We ran rev-vdW-DF2 on a (100)-oriented surface of Ba$_4$BrSbTe$_2$ (I4/mmm) (3.4 Å film) (remark: doubtful: it includes the strain energy of another functional's geometry) and found that its E$_{surf}$ is 0.42 J/m².
When Zn$_\text{Ag}$ in Ag$_2$Al$_8$Cu$_3$ (Cmmm) (1 in 4) is calculated with MACE-MPA-0 (machine-learned potential), the substitutional energy is 0.12 eV.
We ran GGA-PBEsol on a thin film exposing the (110) face of Ba$_5$GaMg$_4$ (about 9 Å thick ({110} on the underlying cubic axes), with Ge for the outermost Ga) and found that its nearest-neighbor distance averaged over all atoms is 3.520 Å, its thickness t measured between outermost atomic centres is 6.134 Å and its nearest-neighbor distance between a substituted site and the rest of the film is 3.289 Å.
When neutral H$_\text{i}$ in CrGeV$_6$ (Pm-3) (32-atom cell) is calculated with DFT-LDA, the density of states within about 0.4 eV of the Fermi energy is 0.912 states/eV per atom.
When a (010)-oriented surface of indium sulfide (In$_2$S$_3$) (P2$_1$/m) (13.6 Å film) is calculated with r2SCAN meta-GGA (remark: doubtful: it includes the strain energy of another functional's geometry), the E$_{surf}$ is 0.42 J/m².
We ran HISS+SOC on a (010)-oriented surface of AlTa$_3$ (Cmcm) (14.2 Å film) (remark: doubtful: it includes the strain energy of another functional's geometry) and found that its E$_{surf}$ is 3.06 J/m².
We ran GGA-PBEsol on neutral Va$_\text{Sr}$ in strontium copper oxychloride (Sr$_2$CuO$_2$Cl$_2$) (I4/mmm) (35-atom cell) and found that its density of states within about 0.4 eV of the Fermi energy is 0.281 states/eV per atom.
When Pd substituting for Ge in MnCo2Ge (Fm-3m) (1 in 8) is calculated with GGA-PBEsol, the lattice parameter along the a axis is 5.654 Å, the average nearest-neighbor distance at the 8-coordinate dopant site is 2.549 Å and the per-atom volume change ΔV/V$_0$ is 0.059 %.
We ran r2SCAN meta-GGA on a (001)-oriented surface of AuNiY (P2$_1$/c) (6.8 Å film) and found that its nearest-neighbor distance averaged over all atoms is 2.548 Å, its film thickness (nucleus to nucleus) is 5.957 Å and its minimum atomic pair distance r$_{min}$ is 2.306 Å.
We ran r2SCAN meta-GGA on the (001) surface of CuTeSe (P213) (9.4 Å film) and found that its electron work function is 5.17 eV.
We ran vdW-DF3-opt2 on a (010)-oriented surface of AlCa$_2$NbO$_6$ (P2$_1$/c) (10.8 Å film) (remark: doubtful: it includes the strain energy of another functional's geometry) and found that its E$_{surf}$ is 1.62 J/m².
When As$_2$Ga$_4$InSb$_3$ (I-4m2) is calculated with GGA-PBEsol (remark: without LO-TO splitting), the highest phonon wavenumber at q = 0 (without LO–TO splitting) is 242 cm-1.
When Sb$_\text{Pb}$ (site 3 of 4) in Pb$_4$Se$_2$SnTe$_3$ (Fmm2) (1 in 12) is calculated with MACE-MPA-0 (machine-learned potential) (remark: doubtful), the substitutional energy is 1.00 eV.
We ran HSE06 hybrid DFT on a (11-20)-oriented surface of CuS$_2$Y (P3m1) (7.7 Å film) and found that its theoretical energy band gap is 2.78 eV.
We ran GGA-PBEsol on neutral Va$_\text{Sr}$ in GeMg$_2$PtSr (I4mm) (25-atom cell) and found that its density of states within about 0.4 eV of the Fermi energy is 0.497 states/eV per atom.
When a (11-20)-oriented surface of AgLaMgPd (R3m) (9.3 Å film) is calculated with r2SCAN+rVV10, the density of states within about 0.2 eV of the Fermi energy is 0.603 states/eV per atom.
We ran BEEF-vdW on Al$_4$Co$_2$CuNi (P4/mmm) and found that its density of states within about 0.4 eV of the Fermi energy is 0.490 states/eV per atom, its spin polarization around the Fermi energy is -12.81 % and its largest single-site spin moment (m$_{max}$) is 0.553 Bohr magnetons.
When the (11-20) surface of BaPtZn (P-6m2) (8.8 Å film) is calculated with HISS (remark: doubtful), the density of states within about 0.2 eV of the Fermi energy is 0.399 states/eV per atom.
We ran GGA-PBEsol on Pd$_2$Se$_6$Te (P-31m) and found that its ΔH$_f$ is -0.22 eV atom⁻¹.
When Zr substituting for Sc in YSc2N3 (P-3m1) (1 in 8) is calculated with TPSS (remark: doubtful: it includes the strain energy of another functional's geometry), the substitutional energy is -0.39 eV.
When a (001)-oriented surface of MnPt$_2$Zn$_8$ (Immm) (10.5 Å film) is calculated with HISS (remark: not the ground state; doubtful), the spin polarization around the Fermi energy is -17.56 %.
We ran AM05 on Cl substituting for Se (next to 4 Ca) in BaCa2MgSe4 (Cmcm) (1 in 16) (remark: doubtful: it includes the strain energy of another functional's geometry) and found that its substitutional energy is 0.19 eV.
When Co$_4$NiV$_4$ (I4/mmm) is calculated with r2SCAN meta-GGA, the density of states within about 0.4 eV of the Fermi energy is 1.123 states/eV per atom and the enthalpy of mixing ΔH$_{mix}$ from the I4/mmm end members V$_4$Co$_5$ and V$_4$Ni$_5$ is 7.372 meV/atom.
When neutral Va$_\text{Zn}$ in Cu$_2$LaZn$_2$ (I4/mmm) (25-atom cell) is calculated with HSE12, the density of states within about 0.4 eV of the Fermi energy is 0.467 states/eV per atom.
We ran r2SCAN meta-GGA on YMnRuC2 (I-4m2) (remark: doubtful: it relaxed to a cell whose proportions differ from the given one's by over 8%) and found that its density of states within about 0.4 eV of the Fermi energy is 0.413 states/eV per atom, its spin polarization around the Fermi energy is -14.44 % and its largest single-site spin moment (m$_{max}$) is 2.527 Bohr magnetons.
When a neutral In vacancy in Sc2In2GaN5 (R-3m) (30-atom cell) is calculated with r2SCAN meta-GGA (remark: doubtful: the moment doesn't fit the electron count, so bands are partly filled on this k-mesh), the net μ$_{spin}$ per cell is 2.428 Bohr magnetons and the largest single-site spin moment (m$_{max}$) is 0.501 Bohr magnetons.
We ran HSE06 hybrid DFT on a (100)-oriented surface of CdPbSnTe$_3$ (Imm2) (6.6 Å film) and found that its electron work function is 4.48 eV.
We ran GGA-PBEsol on Hf$_2$InRu$_4$Sc (P2/m) and found that its compression modulus is 193 GPa.
When Sn$_\text{In}$ (site 3 of 4) in AlAsIn$_4$P$_4$ (Imm2) (1 in 12) is calculated with r2SCAN meta-GGA, the lattice parameter along the a axis is 4.150 Å, the length of lattice vector b is 4.156 Å, the c-axis length is 29.44 Å, the average nearest-neighbor distance at the 4-coordinate dopant site is 2.605 Å and the per-atom volume change ΔV/V$_0$ is 1.053 %.
We ran r2SCAN+SOC on the (100) surface of Sc5GeSe5 (C2/m) (5.7 Å film) and found that its density of states within about 0.2 eV of the Fermi energy is 0.329 states/eV per atom.
We ran r2SCAN meta-GGA on GeInN$_2$Zr$_4$ (P-6m2) and found that its average volume per atom is 16.7 Å^3/atom.
When Ni$_\text{Mn}$ (next to 6 Mn and 8 V) in AlMn$_3$V$_2$ (P4/mmm) (1 in 12) is calculated with GGA-PBEsol, the substitutional energy is 0.43 eV.